At the PBEsol level, α-CsReO$_{4}$ (remark: doubtful) shows a hole conductivity effective mass (directional harmonic mean) of 3.518 mₑ.